Calculated properties

| compound | space group | system | theory | remark | result |
|---|---|---|---|---|---|
| YNiAl4Ge2 | R-3m | (Al_Ge + Ge_Al) defect complex, charge: 0 | r2SCAN | - | formation energy of a close antisite pair 1.86 eV |
| BaTb2S4 | Pnma | Ba-on-Tb antisite, on the 4c site with fractional coordinates (0.07, 0.25, 0.39) | r2SCAN+rVV10 with HSE06 band edges | further charges may be stable | number of unpaired electrons outside 4f shells in charge state 0 1; number of unpaired electrons outside 4f shells in charge state -1 0.00 |
| YCuOSe | P4/nmm | O-on-Se antisite | r2SCAN with HSE06 band edges | further charges may be stable | (0/2-) thermodynamic transition level above the valence band edge 1.50 eV; (0/2-) thermodynamic transition level below the conduction band edge 0.93 eV |
| Ba2ZnSb2 | Ibam | self-localized electron | r2SCAN+rVV10 | no self-trapped carrier was found | stabilisation energy of the self-trapped state 0.00 eV |
| orthorhombic lanthanum gallium oxide | - | La vacancy defect | r2SCAN with HSE06 band edges | - | ZPL energy for electron capture by the +1 charge state 3.86 eV; lattice relaxation energy for electron capture by the +1 charge state 3.07 eV |
| NiPd3 | P4/mmm | (100) surface, ending in half a plane of NiPd over 2 Pd | r2SCAN | - | E_surf 1.9 J/m^2 |
| monoclinic gallia | - | C substituting for Ga, 4i site, fractional coordinates 0.09, 0, 0.29, growth regime where this defect forms most readily | r2SCAN with HSE06 band edges | further charges may be stable | formation energy for E_F in the middle of the band gap 1.12 eV |
| Gd2ZrO5 | Cmcm | (001) surface, ending in Gd over O | r2SCAN | - | calculated surface gap 3.16 eV |